Calculated properties

We ran LDA on Ba2ScGaO4F2 (I4/mmm) and found that its Hill-averaged shear modulus GH is 81.00 GPa, its polycrystalline Young's modulus (Hill) is 205.0 GPa, its frequency of the highest optical mode at Γ in the computed cell is 706.6 1/cm, its ΔH_mix relative to BaGaO2F (P4/mmm) and BaScO2F (P4/mmm) is -26.19 meV atom⁻¹, its VRH Poisson's ratio is 0.266 and its polycrystalline longitudinal sound velocity is 6.364 km s⁻¹.